DFT results

C₁₈H₄F₄N₄Te₄ (P1̄, no. 2) was studied in rVV10, where its compression modulus equals 15 GPa.
Within r²SCAN, RbGaAsH (P6₃mc, no. 186) is found to have an elastic Debye temperature θ_D of 284.3 K.
PtAu₂AgIn₂ (R3m, no. 160) (4.5 GPa) was studied in r²SCAN, where its volume change equals -4.089 %.
PbB2ZrO6 (R-3) (at 12 GPa) was studied in HSE, where its calculated band gap equals 5.10 eV.
Within r²SCAN, IrCu₄Al₂ (R3̄m, no. 166) (remark: doubtful: it includes the strain energy of another functional's geometry) is found to have an E_form of -0.17 eV per atom.
WTe₃ (Cmcm, no. 63) was studied in DFT-LDA, where its mean density of states in a window of roughly ±0.2 eV centred on E_F equals 0.390 states/eV per atom.
Within GGA-PBEsol, a nanosheet of Ga₄TeSeS₂ (uniaxial Δa/a_0 = +1.5% at fixed transverse dimensions, with a the shortest lattice vector) is found to have a mean nearest-neighbor separation of 2.412 Å, a z_max − z_min of the atomic positions of 5.006 Å, a shortest Te–neighbor distance in the first coordination shell of 2.619 Å and a distance from Te to its farthest first-shell neighbor of 2.632 Å.
Within HSE, AgCuInGaSe4 (I-4) (+3% biaxial strain in the (100) plane) is found to have a c lattice constant of 11.74 Å, a calculated density of 5.475 g/cm3, a mean nearest-neighbor separation of 2.497 Å, a shortest In–neighbor distance in the first coordination shell of 2.622 Å, a distance from In to its farthest first-shell neighbor of 2.628 Å and a (100) out-of-plane strain of -3.897 %.